Calculated properties

Crystal, Case, Functional, Remark, Result
Ruddlesden-Popper Ca2TiO4, "stress-free, space group Pbca, the ideal Ruddlesden-Popper cell's axes a ≤ b", DFT-LDA, not checked against measurements, "mean octahedron–anion–octahedron bond angle 156.4 °; largest deviation of α, β or γ from 90° 0.1 °"
perovskite-phase SrTiO₃ with Ca occupying 4 of the Sr sites in 8 formula units, "0% equibiaxial strain in the (111) film plane, single quasirandom cell in space group P1, a ≤ b ≤ c in the pseudocubic frame", r2SCAN+rVV10, not checked against measurements; the perovskite cell's tilts and polarity may come from its cation order, "mean octahedron–anion–octahedron bond angle 161.2 °; largest deviation of α, β or γ from 90° 0.4 °"
perovskite compound NaNbO₃, "relaxed to zero stress, R3c symmetry, referred to the pseudocubic cell with a ≤ b ≤ c", DFT (PBEsol), not checked against measurements; functionals give different space groups, "mean octahedron–anion–octahedron bond angle 157.1 °; largest deviation of α, β or γ from 90° 0.7 °"
perovskite compound SrZrO₃, "space group Pnma, zero stress, pseudocubic axes with a ≤ b ≤ c", DFT-LDA, not checked against measurements, "mean octahedron–anion–octahedron bond angle 154.1 °; largest deviation of α, β or γ from 90° 0.6 °"
perovskite SrTiO3 with 5 Ca for Sr in 8 formula units, "one quasi-random cell, stress-free, space group Pm, pseudocubic axes a ≤ b ≤ c", DFT-LDA, not checked against measurements; the perovskite cell's tilts and polarity may come from its cation order, "mean octahedron–anion–octahedron bond angle 157.9 °; largest deviation of α, β or γ from 90° 0.5 °"
RP-phase Ba₂HfO₄, "I4/mmm, zero stress, ideal RP cell axes, a ≤ b", DFT-LDA, not checked against measurements, mean octahedron–anion–octahedron bond angle 180.0 °
RP-phase Ca₄Ti₃O₁₀, "P21/c, zero stress, ideal RP cell axes, a ≤ b", r2SCAN+rVV10, not checked against measurements; the Ruddlesden-Popper cell can't hold tilts that may lower it, "mean octahedron–anion–octahedron bond angle 155.8 °; largest deviation of α, β or γ from 90° 0.5 °"
RP-phase Sr₅Ti₄O₁₃, "stress-free, space group Ccce, the ideal Ruddlesden-Popper cell's axes a ≤ b", DFT-LDA, not checked against measurements, mean octahedron–anion–octahedron bond angle 174.7 °
perovskite BaTiO3 with 5 Ca for Ba in 8 formula units, "one quasi-random cell, stress-free, space group Pmm2, pseudocubic axes a ≤ b ≤ c", DFT (PBEsol), not checked against measurements; the perovskite cell's tilts and polarity may come from its cation order, mean octahedron–anion–octahedron bond angle 162.5 °
perovskite compound LaYO₃, "space group Pnma, zero stress, pseudocubic axes with a ≤ b ≤ c", DFT (PBEsol), not checked against measurements, "mean octahedron–anion–octahedron bond angle 138.9 °; largest deviation of α, β or γ from 90° 1.9 °"
Ruddlesden-Popper Sr4Ti3O10, "stress-free, space group Cmce, the ideal Ruddlesden-Popper cell's axes a ≤ b", DFT (PBEsol), not checked against measurements, mean octahedron–anion–octahedron bond angle 176.5 °
perovskite CdTiO3, "stress-free, space group Pna21, pseudocubic axes a ≤ b ≤ c", DFT-LDA, not checked against measurements, "mean octahedron–anion–octahedron bond angle 148.3 °; largest deviation of α, β or γ from 90° 1.4 °"
perovskite compound KNbO₃, "relaxed to zero stress, R3m symmetry, referred to the pseudocubic cell with a ≤ b ≤ c", r2SCAN+rVV10, not checked against measurements; one mode may be slightly unstable, "mean octahedron–anion–octahedron bond angle 171.6 °; largest deviation of α, β or γ from 90° 0.1 °"
perovskite compound NdGaO₃, "space group Pnma, zero stress, pseudocubic axes with a ≤ b ≤ c", r2SCAN+rVV10, not checked against measurements, "mean octahedron–anion–octahedron bond angle 154.1 °; largest deviation of α, β or γ from 90° 0.8 °"
RP-phase Ba₂ZrO₄, "I4/mmm, zero stress, ideal RP cell axes, a ≤ b", r2SCAN+rVV10, not checked against measurements; functionals give different space groups, mean octahedron–anion–octahedron bond angle 180.0 °
perovskite compound SrSnO₃, "space group Pnma, zero stress, pseudocubic axes with a ≤ b ≤ c", DFT-LDA, not checked against measurements, "mean octahedron–anion–octahedron bond angle 155.6 °; largest deviation of α, β or γ from 90° 0.3 °"
Ruddlesden-Popper Sr2HfO4, "stress-free, space group P42/ncm, the ideal Ruddlesden-Popper cell's axes a ≤ b", DFT (PBEsol), not checked against measurements, mean octahedron–anion–octahedron bond angle 170.1 °
perovskite KTaO3, "stress-free, space group Pm-3m, pseudocubic axes a ≤ b ≤ c", r2SCAN+rVV10, not checked against measurements, mean octahedron–anion–octahedron bond angle 180.0 °
RP-phase Ca₃Hf₂O₇, "Cmc21 symmetry, no applied stress, a ≤ b in the frame of the ideal RP cell", r2SCAN+rVV10, not checked against measurements, "mean octahedron–anion–octahedron bond angle 146.9 °; largest deviation of α, β or γ from 90° 1.6 °"
Ruddlesden-Popper Sr3Zr2O7, "stress-free, space group Cmc21, the ideal Ruddlesden-Popper cell's axes a ≤ b", DFT-LDA, not checked against measurements, "mean octahedron–anion–octahedron bond angle 155.7 °; largest deviation of α, β or γ from 90° 0.1 °"
perovskite-phase SrTiO₃ with Ca occupying 4 of the Sr sites in 8 formula units, "one quasi-random cell, (110) film clamped to the lattice of SrRuO3, space group P1, pseudocubic axes a ≤ b", r2SCAN+rVV10, not checked against measurements; the perovskite cell's tilts and polarity may come from its cation order; functionals give different space groups; for one orientation of the dopants, "mean octahedron–anion–octahedron bond angle 161.2 °; largest deviation of α, β or γ from 90° 0.9 °"